Task: estimate the WC result for Al₂Pd₅Y(100) (space group I4/mmm) (10.2 Å thick).
Answer: density of states within about 0.2 eV of the Fermi level 0.415 states/eV per atom

Q: What does r2SCAN give for Pb on the Ga site in GaIn₃N₄ (space group P4̄m2) (1 of 8 replaced) (remark: doubtful: the moment doesn't fit the electron count, so bands are partly filled on this k-mesh)?
A: The computed gap between filled and empty levels is 0.000 eV.

Q: What does r²SCAN+D3(BJ) give for Se substituting for I in a sheet of ZrS2I2 (1 in 12)?
A: The ionization energy is 6.31 eV.

Task: estimate the r2SCAN result for a two-dimensional structure of S₂Ti.
Answer: ionization energy 6.11 eV

Q: What does r2SCAN give for O₄Sc₄Se₄Ti(100) (space group C2/m) (13.1 Å thick)?
A: The surface energy is 0.91 J/m2.

Q: What does HSE06 give for a neutral N interstitial in CaPtN (space group P42/mmc) (24-atom cell)?
A: The density of states within about 0.4 eV of the Fermi level is 0.260 states/eV per atom.

Q: What does LDA give for Co on the Fe site in FeSiU (space group Pnma) (1 of 8 replaced)?
A: The density of states within about 0.4 eV of the Fermi level is 1.591 states/eV per atom, the net spin moment of the cell is 0.000 μB and the largest spin moment on one atom is 0.000 μB.

Task: estimate the r²SCAN+D3(BJ) result for the (110) surface of TiVRuSn (space group F-43m) (11.1 Å film).
Answer: surface energy 2.40 J/m2